Simulation summary

Cl-terminated Ge(110), neutral As atom on Ge's site, slab model with a 1.36 nm² lateral cell
functional: HSE06-D3(BJ)//r2SCAN+rVV10
remark: r2SCAN+rVV10 missed its lab check; includes the strain of a crowded layer; its electronic state is in doubt
segregation energy from the sixth atomic layer to the second atomic layer, negative if favourable: 0.00 eV
energy change on moving the atom from the sixth layer to the third layer: -0.06 eV

GaN(0001) with adsorbed H, neutral As atom on N's site, 3/4 ML H, 1.05 nm² supercell
functional: HSE06-D3(BJ)//r2SCAN+rVV10
remark: r2SCAN+rVV10 missed its lab check
segregation energy from the sixth atomic layer to the second atomic layer, negative if favourable: -1.62 eV